First-principles data

ferroelectric orthorhombic HfO2, substitutional silicon impurity at the hafnium site next to a substitutional silicon impurity at the hafnium site by DFT-HSE06 => complex binding energy (positive if bound) for EF = Ev + Eg/2 0.94 eV, complex binding energy (positive if bound) for n-type limit, EF = Ec -0.23 eV, complex binding energy (positive if bound) for neutral pair from neutral constituents 0.94 eV
monoclinic ZrO2 [P21/c], Si on Zr's site next to Si on Zr's site by DFT-HSE06 => complex binding energy (positive if bound) for Fermi level at the host's own trapped hole's level 0.34 eV, complex binding energy (positive if bound) for EF = Ev + Eg/2 0.77 eV, complex binding energy (positive if bound) for neutral pair from neutral constituents 0.77 eV
B4 OZn, substitutional chlorine impurity at the oxygen site next to a substitutional aluminum impurity at the zinc site by DFT-r2SCAN => complex binding energy (positive if bound) for (Al_{Zn}–Cl_{O}) (q = +2) formed from Al_{Zn} (q = +1) + Cl_{O} (q = +1) -0.93 eV
quartz (O2Si) [P3221], hydrogen at an interstitial site next to a vacant silicon site by DFT-HSE06 (remark: v_Si–H_i(-3) may not be converged; the host may rearrange around v_Si(-2)) => complex binding energy (positive if bound) for (Va_{Si}–H_{i}) (q = -3) formed from Va_{Si} (q = -2) + H_{i} (q = -1) 5.94 eV
α-Al2O3 [R-3c], C on Al's site next to Si on Al's site by PBE0 (remark: C_Al–Si_Al(-2) has rearranged away from the named sites; the host may rearrange around C_Al–Si_Al(-2); the host may rearrange around C_Al(-3)) => complex binding energy (positive if bound) for (C_{Al}–Si_{Al}) (q = -2) formed from C_{Al} (q = -3) + Si_{Al} (q = +1) 1.91 eV
ZB AsGa, substitutional tin impurity at the gallium site next to arsenic on the gallium site by DFT-HSE06 => complex binding energy (positive if bound) for p-type limit, EF = Ev -0.53 eV, complex binding energy (positive if bound) for EF = Ev + Eg/2 -0.19 eV, complex binding energy (positive if bound) for n-type limit, EF = Ec 0.01 eV, complex binding energy (positive if bound) for neutral pair from neutral constituents 0.01 eV
sinoite (N2OSi2), substitutional phosphorus impurity at the silicon site next to a substitutional fluorine impurity at the oxygen site by DFT-HSE06 (remark: some electrons of F_O–P_Si(-4) may be the host's own; F_O–P_Si(-4) may not be converged; some electrons of P_Si(-3) may be the host's own) => complex binding energy (positive if bound) for n-type limit, EF = Ec 1.11 eV
InGaZnO4 [P2/m], Al on Ga's site next to Zn on Ga's site, an ordered alloy by DFT-HSE06 => complex binding energy (positive if bound) for (Al_{Ga}–Zn_{Ga}) (q = 0) formed from Al_{Ga} (q = 0) + Zn_{Ga} (q = 0) 0.12 eV, complex binding energy (positive if bound) for (Al_{Ga}–Zn_{Ga}) (q = -1) formed from Al_{Ga} (q = 0) + Zn_{Ga} (q = -1) 0.04 eV
zincblende SZn [F-43m], substitutional sodium impurity at the zinc site next to a substitutional silver impurity at the zinc site by DFT-HSE06 (remark: the host may rearrange around Ag_Zn–Na_Zn(+1)) => complex binding energy (positive if bound) for p-type limit, EF = Ev 1.01 eV
wurtzite GaN [P63mc], O on N's site next to a vacancy of N by DFT-r2SCAN => complex binding energy (positive if bound) for (O_{N}–Va_{N}) (q = +4) formed from O_{N} (q = +1) + Va_{N} (q = +3) -1.21 eV, complex binding energy (positive if bound) for (O_{N}–Va_{N}) (q = +2) formed from O_{N} (q = +1) + Va_{N} (q = +1) -0.39 eV, complex binding energy (positive if bound) for (O_{N}–Va_{N}) (q = +1) formed from O_{N} (q = +1) + Va_{N} (q = 0) 0.21 eV, complex binding energy (positive if bound) for (O_{N}–Va_{N}) (q = 0) formed from O_{N} (q = +1) + Va_{N} (q = -1) 0.86 eV
monoclinic HfO4Zr [Pc], vacant oxygen site next to a vacant hafnium site, an ordered alloy by DFT-HSE06 (remark: the host may rearrange around v_Hf–v_O(0); v_Hf(0) can rearrange into a lower defect; the host may rearrange around v_Hf(0); v_Hf can rearrange into a lower defect) => complex binding energy (positive if bound) for neutral pair from neutral constituents 6.28 eV
beta-Si3N4 [P63/m], Si on N's site next to a vacancy of N by DFT-HSE06 => complex binding energy (positive if bound) for (Si_{N}–Va_{N}) (q = +3) formed from Si_{N} (q = +2) + Va_{N} (q = +1) -0.07 eV, complex binding energy (positive if bound) for (Si_{N}–Va_{N}) (q = +2) formed from Si_{N} (q = +1) + Va_{N} (q = +1) 0.05 eV, complex binding energy (positive if bound) for (Si_{N}–Va_{N}) (q = +1) formed from Si_{N} (q = +1) + Va_{N} (q = 0) 1.17 eV, complex binding energy (positive if bound) for (Si_{N}–Va_{N}) (q = 0) formed from Si_{N} (q = +1) + Va_{N} (q = -1) 2.34 eV, complex binding energy (positive if bound) for (Si_{N}–Va_{N}) (q = -2) formed from Si_{N} (q = -1) + Va_{N} (q = -1) 1.54 eV, complex binding energy (positive if bound) for (Si_{N}–Va_{N}) (q = -3) formed from Si_{N} (q = -1) + Va_{N} (q = -2) 1.15 eV
diamond cubic Si [Fd-3m], In on Si's site next to Pt on Si's site by DFT-HSE06 => complex binding energy (positive if bound) for p-type limit, EF = Ev 1.22 eV, complex binding energy (positive if bound) for EF = Ev + Eg/2 0.80 eV, complex binding energy (positive if bound) for n-type limit, EF = Ec 0.36 eV, complex binding energy (positive if bound) for neutral pair from neutral constituents 1.24 eV
beta-Ga2O3 [C2/m], S on O's site next to a vacancy of O by DFT-HSE06 (remark: S_O–v_O(+6) may not be converged; the host may rearrange around S_O–v_O(+6); S_O(+4) may not be converged; the host may rearrange around S_O(+4)) => complex binding energy (positive if bound) for (S_{O}–Va_{O}) (q = +6) formed from S_{O} (q = +4) + Va_{O} (q = +2) -1.87 eV
rutile (O2Ti), vacant titanium site next to a substitutional fluorine impurity at the oxygen site by DFT-HSE06 (remark: sensitive to the host's soft mode; F_O–v_Ti can rearrange into a lower defect) => complex binding energy (positive if bound) for EF = Ev + Eg/2 0.34 eV, complex binding energy (positive if bound) for Fermi level at the host's own trapped electron's level 0.17 eV
zircon (O4SiZr), substitutional phosphorus impurity at the silicon site next to a substitutional nitrogen impurity at the oxygen site by PBE0 (remark: N_O–P_Si(+5) may not be converged; the host may rearrange around N_O–P_Si(+5); the host may rearrange around N_O(+4)) => complex binding energy (positive if bound) for (N_{O}–P_{Si}) (q = +5) formed from N_{O} (q = +4) + P_{Si} (q = +1) -1.85 eV
MgO [Fm-3m], Al on Mg's site next to Sc on Mg's site by PBE0 => complex binding energy (positive if bound) for (Al_{Mg}–Sc_{Mg}) (q = +2) formed from Al_{Mg} (q = +1) + Sc_{Mg} (q = +1) -0.45 eV, complex binding energy (positive if bound) for (Al_{Mg}–Sc_{Mg}) (q = +1) formed from Al_{Mg} (q = +1) + Sc_{Mg} (q = 0) 0.05 eV
CaF2 [Fm-3m], La on Ca's site next to interstitial F by DFT-HSE06 (remark: the host may rearrange around La_Ca–F_i(-2); the host may rearrange around La_Ca(-2); some electrons of La_Ca(-2) may be the host's own; a lower state of La_Ca(-2) may be missing) => complex binding energy (positive if bound) for n-type limit, EF = Ec -0.26 eV
zincblende InP, substitutional tin impurity at the indium site next to a substitutional silicon impurity at the indium site by DFT-HSE06 => complex binding energy (positive if bound) for p-type limit, EF = Ev -0.31 eV, complex binding energy (positive if bound) for EF = Ev + Eg/2 -0.31 eV, complex binding energy (positive if bound) for n-type limit, EF = Ec -0.31 eV, complex binding energy (positive if bound) for neutral pair from neutral constituents -0.31 eV
diamond (C), silicon at a substitutional site next to beryllium at a substitutional site by DFT-HSE06 => complex binding energy (positive if bound) for p-type limit, EF = Ev 2.89 eV, complex binding energy (positive if bound) for EF = Ev + Eg/2 0.98 eV, complex binding energy (positive if bound) for n-type limit, EF = Ec -1.92 eV, complex binding energy (positive if bound) for neutral pair from neutral constituents 2.98 eV